We ran DFT (LDA) on tetragonal (P42/nmc) HfO2 with Ho on 6.25% of the cation sites and compensating vacancies on 1.56% of the O sites (stress-free, one quasi-random Hf30Ho2O63 cell) (remark: the same calculation in r2SCAN+rVV10 missed its lab check; linear only in small fields; functionals disagree widely) and found that its orientationally averaged static dielectric constant, clamped cell is 42.3, its smallest principal value of εr^S (static) is 21.6, its intermediate principal value of the clamped static dielectric tensor is 49.1 and its ε_max^S (static, largest principal value) is 56.1. We ran DFT-PBEsol on HfO2 with the monoclinic P21/c structure, Be acceptors on 3.12% of the cation sublattice, O-site vacancies (1.56%) providing charge compensation (epitaxial constraint: polar phase (111), biaxial strain -2%, orientation of lowest energy for this phase, 1 SQS, Hf31BeO63) (remark: not checked against measurements; the monoclinic phase is strongly distorted) and found that its orientationally averaged static dielectric constant, clamped cell is 21.1, its static relative permittivity perpendicular to the film, strain fixed, long axis ~55° and twofold axis ~55° from the normal, normal in its acute angle is 21.4, its average ion-clamped dielectric constant ε∞ is 4.89, its smallest principal value of εr^S (static) is 15.9, its intermediate principal value of the clamped static dielectric tensor is 20.7 and its ε_max^S (static, largest principal value) is 26.7. When tetragonal (P42/nmc) ZrO2:Al,H with Al at a cation-site fraction of 6.25% and H at an anion-site fraction of 3.12% (stress-free, Zr30Al2O62H2 SQS supercell, one configuration) is calculated with DFT-r2SCAN (remark: the same calculation in r2SCAN+rVV10 missed its lab check), the orientationally averaged static dielectric constant, clamped cell is 45.5, the smallest principal value of εr^S (static) is 18.0, the intermediate principal value of the clamped static dielectric tensor is 39.6 and the ε_max^S (static, largest principal value) is 78.7. When rutile TiO2 with 1 Zn for Ti and 2 Ta for Ti in 16 formula units (lowest arrangement found, stress-free, space group Cm, the ideal rutile cell's axes a ≤ b, single domain at 0 K and fixed strain) is calculated with r²SCAN+rVV10 with PBEsol's Born charges and ε∞ (remark: this method missed its lab check; the rutile cell can't hold a distortion that may lower it; functionals disagree on how polar it is; the cell is polar, so this may be a frozen ferroelectric's response; undoped rutile TiO2 comes out much too soft), the Tr(ε_static)/3 is 253, the static dielectric tensor component εaa is 187, the static dielectric tensor component εbb is 187 and the static εr along c is 385. When tetragonal (P42/nmc) Hf0.25Zr0.75O2 with Si on 6.25% of the cation sites (stress-free, one quasi-random Zr23Hf7Si2O64 cell) is calculated with DFT (LDA) (remark: the same calculation in r2SCAN+rVV10 missed its lab check), the orientationally averaged static dielectric constant, clamped cell is 40.8, the smallest principal value of εr^S (static) is 21.4, the intermediate principal value of the clamped static dielectric tensor is 39.8 and the ε_max^S (static, largest principal value) is 61.3. When monoclinic P21/c HfO2 co-doped with Sc (6.25%) and V (6.25%) on the cation sublattice (stress-free, Hf28Sc2V2O64 SQS supercell, one configuration) is calculated with DFT-HSE06, the orientationally averaged static dielectric constant, clamped cell is 19.4, the smallest principal value of εr^S (static) is 14.7, the intermediate principal value of the clamped static dielectric tensor is 20.3 and the ε_max^S (static, largest principal value) is 23.0. When tetragonal (P42/nmc) Hf0.5Zr0.5O2:Ga,F with Ga at a cation-site fraction of 3.12% and F at an anion-site fraction of 1.56% (stress-free, Zr16Hf15GaO63F SQS supercell, one configuration) is calculated with r²SCAN+rVV10 (remark: this method missed its lab check; functionals disagree widely), the orientationally averaged static dielectric constant, clamped cell is 57.3, the smallest principal value of εr^S (static) is 17.8, the intermediate principal value of the clamped static dielectric tensor is 72.8 and the ε_max^S (static, largest principal value) is 81.3. When P21/c Hf0.75Zr0.25O2 with 6.25% of the cations replaced by Ti (stress-free, Hf23Zr7Ti2O64 SQS supercell, one configuration) is calculated with DFT-PBEsol, the orientationally averaged static dielectric constant, clamped cell is 19.9, the smallest principal value of εr^S (static) is 16.0, the intermediate principal value of the clamped static dielectric tensor is 20.6 and the ε_max^S (static, largest principal value) is 23.1.